Calculated properties

| Crystal | Space group | Case | Theory | Remark | Result |
|---|---|---|---|---|---|
| ordered WS0.25Te1.75 | Cm | S_{i}^{0} center, 24-atom host supercell | DFT-HSE06 | - | calculated widest gap near the Fermi level 0.506 eV; calculated gap between filled and empty levels 0.506 eV |
| Rb2Co2NiS4 | Fmmm | Au_{Ni} center, 1/4 substitution | r2SCANh | doubtful: the cells may be in different spin or electronic states, so their differences needn't come from the stated change | calculated widest gap near the Fermi level 1.068 eV; calculated gap between filled and empty levels 1.068 eV; largest spin moment on one atom 1.133 μB |
| Ca2ScBiO6 | P2_1/c | Sb_{Bi} center, 1/4 substitution | DFT (LDA) | - | calculated widest gap near the Fermi level 2.121 eV; calculated gap between filled and empty levels 2.121 eV |
| WMo2SnS8 | P-6m2 | V_{S}^{0} center (site 3 of 4), 48-atom host supercell | HISS+SOC | - | calculated widest gap near the Fermi level 0.354 eV; calculated gap between filled and empty levels 0.354 eV |
| MgAg2SnS4 | P-42m | Se_{S} center, 1/16 substitution | DFT-HSE06 | - | calculated widest gap near the Fermi level 1.581 eV; calculated gap between filled and empty levels 1.581 eV |
| MnNiCl6 | P-31m | - | DFT-HSE06 | - | calculated widest gap near the Fermi level 1.876 eV; calculated gap between filled and empty levels 1.876 eV; largest spin moment on one atom 3.268 μB |
| Ga2Al3P5 | Cm | - | DFT-PBEsol | - | calculated widest gap near the Fermi level 1.355 eV; calculated gap between filled and empty levels 1.355 eV |
| Y2InAlN4 | Pm | Si substituting for Al, 1 in 4 | DFT-HSE06 | - | calculated widest gap near the Fermi level 1.532 eV; calculated gap between filled and empty levels 0.000 eV |
| Cd3Zn3Se5Te | Cm | V_{Cd}^{0} center (site 2 of 3), 36-atom host supercell | DFT-r2SCAN | - | calculated widest gap near the Fermi level 1.322 eV; calculated gap between filled and empty levels 0.000 eV |
| ordered TlOCl0.5Br0.5 | Pmm2 | Te_{Br} center, 1/4 substitution | DD-RSH-CAM | - | calculated widest gap near the Fermi level 1.875 eV; calculated gap between filled and empty levels 1.875 eV; net spin moment of the cell 1 μB; largest spin moment on one atom 0.706 μB |
| CaMg2PAs | P3m1 | - | r2SCANh | - | calculated widest gap near the Fermi level 2.218 eV; calculated gap between filled and empty levels 2.218 eV |
| K5AuO2Te | P4/mmm | Mg_{Au} center, 1/4 substitution | PBE0 | - | calculated widest gap near the Fermi level 1.545 eV; calculated gap between filled and empty levels 0.968 eV; net spin moment of the cell 1 μB; largest spin moment on one atom 0.026 μB |
| LaBi2O4I | P4/mmm | - | DFT-HSE06 | - | calculated widest gap near the Fermi level 1.979 eV; calculated gap between filled and empty levels 1.979 eV |
| CdGa2Se2Te2 | C2 | As_{Te} center, 1/10 substitution | GW (G₀W₀@r2SCAN) | - | calculated widest gap near the Fermi level 1.079 eV; calculated gap between filled and empty levels 1.079 eV |
| Ruddlesden-Popper Ba2ZrO4 | I4/mmm | In substituting for Zr, 1 in 5 | HSEsol | - | calculated widest gap near the Fermi level 4.206 eV; calculated gap between filled and empty levels 0.544 eV; net spin moment of the cell 1 μB; largest spin moment on one atom 0.359 μB |
| CaBi2SnO6 | R3 | N_{O} center (4-fold site), 1/18 substitution | DFT-r2SCAN | doubtful: the cells may differ in a second way, such as a distortion that only some of them made, so their differences needn't come from the stated change | calculated widest gap near the Fermi level 1.669 eV; calculated gap between filled and empty levels 1.315 eV |